Within r²SCAN+rVV10//rev-vdW-DF2, an adlayer of atomic Ru on Ru/Si-terminated CsCl-type RuSi(110) (lateral cell area: 0.97 nm²) (remark: not checked against measurements; lies above a mixture of thinner and denser layers in rev-vdW-DF2; the program warned about an electronic state) is found to have a mean energy of formation per adsorbate from Ru(s) at 14.4 per nm² of 0.84 eV.